Computed values

linear response in PBEsol predicts that tetragonal PbPt4PdGe [P4/mmm, no. 123] has an electron-phonon coupling λ of 0.11.

r2SCAN, averaged at 300 K predicts that monoclinic NbSe2Cl2 [C2/m, no. 12] has a mean hole mass of 1.70 mₑ.

r2SCAN+rVV10 gives monoclinic Ag11Sb5Si6Te22 [C2, no. 5] a net moment of 0.00 μB per atom.

HSE06 gives monoclinic N3H20Si4Cl3 [P2, no. 3] a calculated least direct gap of 3.86 eV.

r2SCAN+rVV10 gives orthorhombic ThAuCuTe3 [Cmcm, no. 63] a net moment of 0.00 μB per atom.

r²SCAN predicts that rhombohedral NiSrLi3P2 [R3m, no. 160] (remark: the magnetic order is undecided) has a largest atomic moment of 0.22 μB, a magnetisation of 0.03 T, a size of the spin polarisation at Fermi level of 48 % and a lead of parallel spins over the best other order of -0.1 meV per magnetic atom.

r2SCAN, for one domain at 0 K gives monoclinic KI2O5F [Pc, no. 7] a size of the longitudinal piezoelectric coefficient d along c of 22.3 pC/N.

HSE06 gives rhombohedral UPbO2F6 [R-3, no. 148] a calculated band gap of 3.88 eV.

r2SCAN+rVV10 gives Cu3Te2Se [Pmm2] a density of 6.81 g/cm³, an energy above competing phases of 24 meV/atom, a cohesive energy of 3.44 eV/atom and a states at Fermi level of 0.37 per eV per atom.

HSE06 gives orthorhombic CsCaLuCN2F4 [Pnma, no. 62] a calculated least direct gap of 5.30 eV.

r2SCAN+rVV10 predicts that monoclinic TiGeTe6 [C2/m, no. 12] has a density of 6.18 g/cm³, an energy above competing phases of -13 meV/atom and a cohesive energy of 3.34 eV/atom. Experiment gives TiGeTe6 (monoclinic) a density of 6.39 g/cm³ (single crystal, 113 K, X-ray density).

HSE06 predicts that rhombohedral ordered K0.5Li2.5Sb [R-3m, no. 166] has a calculated band gap of 1.56 eV.

r²SCAN predicts that cubic barium titanate (BaTiO3) [I-43m, no. 217] has a density of 5.97 g/cm³, an energy above competing phases of -37 meV/atom and a cohesive energy of 6.45 eV/atom. In the lab, BaTiO3 (tetragonal, P4mm) shows a density of 6.01 g/cm³ (single crystal).

r2SCAN+rVV10, for the best-conducting or the mean polarisation predicts that hexagonal CuPtBa2P2 [P-6m2, no. 187] has an energy of the lowest plasmon for the best-conducting or the mean polarisation of 12.12 eV.

r²SCAN predicts that MgP [Fm-3m] has a volume of 18.8 Å³ per atom.

the Wannier-Mott model (on r2SCAN's masses and permittivity) predicts that gamma-CuI [F-43m] has a radius of the exciton by the Wannier-Mott model of 23.1 Å and a binding energy of the exciton by the Wannier-Mott model of 0.054 eV.

HSE06 gives monoclinic beryllium pyrophosphate (Be2P2O7) [C2/m, no. 12] a calculated band gap of 8.04 eV.

HSE06 predicts that Ba(N3)2 [I422] has a calculated band gap of 5.24 eV.

r²SCAN predicts that cubic Al2Nb3C [P4_132, no. 213] has a calculated band gap of 0.00 eV.

r2SCAN+rVV10 gives SrIn2Se2 [R-3m] a volume of 29.1 Å³ per atom.

HSE06 gives tetragonal HgLi2GeTe4 [I-4, no. 82] a calculated least direct gap of 1.88 eV, a density of 5.24 g/cm³ and an energy above competing phases of -6 meV/atom.

r2SCAN+rVV10 gives triclinic CdSbS3 [P-1, no. 2] a lowest optical vibration at Γ of 55 cm⁻¹ and a highest vibration at Γ, with the longitudinal shift of 479 cm⁻¹.

HSE06 gives rhombohedral Sr3As2O3Te3 [R3m, no. 160] a calculated band gap of 1.23 eV.

r2SCAN+rVV10 gives hexagonal Al3LuC3 [P6_3/mmc, no. 194] a mean electron mass of 0.31 electron masses.

r2SCAN, for the best-conducting or the mean polarisation predicts that LiBa2OsO6 [Fm-3m] has an energy of the lowest plasmon for the best-conducting or the mean polarisation of 0.81 eV.

r²SCAN gives rock-salt gallium telluride [Fm-3m, no. 225] a density of 6.52 g/cm³, an energy above competing phases of 229 meV/atom, a cohesive energy of 2.77 eV/atom and a states at Fermi level of 0.37 per eV per atom. When GaTe (monoclinic, C2/m) is measured, the density is 5.44 g/cm³.

HSE06 gives monoclinic ScCa2AsO6 [C2/m, no. 12] a calculated least direct gap of 5.12 eV.

r2SCAN+rVV10 predicts that cubic YRa2SbO6 [Fm-3m, no. 225] has a lowest optical vibration at Γ of 93 cm⁻¹ and a highest vibration at Γ, with the longitudinal shift of 733 cm⁻¹.

r2SCAN+rVV10 gives orthorhombic HgGeSe3 [C222, no. 21] a net moment of 0.00 μB per atom.

HSE06 predicts that Ba2HfPoO6 [Fm-3m] has a net moment of 0.00 μB per atom.

r²SCAN predicts that CaI3(SCN) [Pmn21] has a volume of 31.8 Å³ per atom.

phonons alone in PBEsol, at 300 K gives Hf2TaTc2Ir [P4/mmm] a mean free path of electrons at 300 K of 20.1 nm.